Relaxed structures from a DFT study of the reaction Sc(Me-amd)Cp2* → Sc(cyclo[CCHCHCHCH])(Me-amd)(Cp)* + H* on Al/Sc-terminated Al3Sc(111) precovered with 6.9 H per nm²

They can include metastable forms and reference structures, such as a clean host or a free molecule. Learned potentials proposed many of the starting structures, and made any amorphous part.

A slab (Al84H14Sc28), relaxed in rev-vdW-DF2 with the first 56 atoms held:
126
Lattice="15.3199 0 0 -7.66 13.2674 0 0 0 27.5" pbc="T T F"
Sc 0 0 6
Al 7.66 0 6
Al 2.736 0.948 6
Al 10.396 0.948 6
Sc 5.471 1.895 6
Al 13.131 1.895 6
Al 0.547 2.843 6
Al 8.207 2.843 6
Al 3.283 3.791 6
Sc 10.943 3.791 6
Al -1.641 4.738 6
Al 6.019 4.738 6
Sc 1.094 5.686 6
Al 8.754 5.686 6
Al -3.83 6.634 6
Al 3.83 6.634 6
Al -1.094 7.581 6
Sc 6.566 7.581 6
Al 1.641 8.529 6
Al 9.301 8.529 6
Sc -3.283 9.477 6
Al 4.377 9.477 6
Al -0.547 10.424 6
Al 7.113 10.424 6
Al -5.471 11.372 6
Sc 2.189 11.372 6
Al -2.736 12.32 6
Al 4.924 12.32 6
Al 6.019 0.316 8.364
Al 13.678 0.316 8.364
Al 1.094 1.264 8.364
Sc 8.754 1.264 8.364
Al 3.83 2.211 8.364
Al 11.49 2.211 8.364
Sc -1.094 3.159 8.364
Al 6.566 3.159 8.364
Al 1.641 4.107 8.364
Al 9.301 4.107 8.364
Sc 4.377 5.054 8.364
Al 12.037 5.054 8.364
Al -0.547 6.002 8.364
Al 7.113 6.002 8.364
Al 2.189 6.95 8.364
Sc 9.848 6.95 8.364
Al -2.736 7.897 8.364
Al 4.924 7.897 8.364
Sc 0 8.845 8.364
Al 7.66 8.845 8.364
Al -4.924 9.793 8.364
Al 2.736 9.793 8.364
Al -2.189 10.74 8.364
Sc 5.471 10.74 8.364
Al 0.547 11.688 8.364
Al 8.207 11.688 8.364
Sc -4.377 12.636 8.364
Al 3.283 12.636 8.364
Al 4.383 0.63 10.724
Sc 12.029 0.627 10.719
Al 7.096 1.589 10.729
Sc 2.189 2.521 10.73
Al 0.014 4.426 10.74
Sc 7.663 4.432 10.724
Al 2.711 5.372 10.728
Sc -2.179 6.307 10.715
Al 8.192 7.273 10.739
Sc 3.292 8.21 10.722
Al -1.655 9.162 10.731
Al 1.118 10.126 10.74
Sc 8.76 10.109 10.723
Sc -1.082 11.996 10.727
Al -6.017 12.947 10.726
Al -0.534 1.575 10.77
Al 9.84 2.546 10.771
Al 4.9 3.495 10.761
Al 12.588 3.454 10.777
Al 10.412 5.38 10.777
Al 5.47 6.296 10.768
Al 0.54 7.304 10.807
Al -4.384 8.221 10.773
Al 6.007 9.163 10.777
Al -3.809 11.07 10.759
Al 3.843 11.069 10.777
Al 6.575 11.987 10.773
Al 1.623 12.974 10.772
Al 2.794 0.87 13.128
Al 10.318 0.985 13.133
Sc 5.432 1.899 13.083
Sc 10.948 3.799 13.145
Al -1.603 4.654 13.137
Sc 1.088 5.694 13.124
Al 3.845 6.548 13.14
Sc 6.549 7.547 13.131
Sc -3.263 9.515 13.122
Al -5.405 11.4 13.111
Sc 2.172 11.421 13.133
Sc -7.593 13.242 13.127
Al 7.615 0.06 13.193
Al 13.18 1.841 13.173
Al 8.153 2.823 13.189
Al 0.543 2.855 13.21
Al 3.27 3.817 13.206
Al 6.005 4.681 13.177
Al 8.813 5.762 13.156
Al -3.806 6.693 13.171
Al -1.121 7.591 13.167
Al 9.292 8.52 13.194
Al 1.678 8.567 13.171
Al 4.367 9.52 13.207
Al -0.494 10.314 13.173
Al 7.093 10.388 13.206
Al 4.974 12.306 13.202
Al -2.707 12.36 13.175
H 1.291 1.277 14.142
H 11.491 2.074 14.14
H 3.689 2.184 14.128
H 12.21 5.088 14.146
H 7.178 5.869 14.135
H -0.671 6.034 14.134
H 2.267 7.05 14.136
H 4.771 7.793 14.149
H -5.013 9.898 14.14
H -2.049 10.828 14.138
H 8.371 11.579 14.142
H 0.394 11.713 14.134
H 3.294 12.821 14.136
H 9.19 4.226 14.15
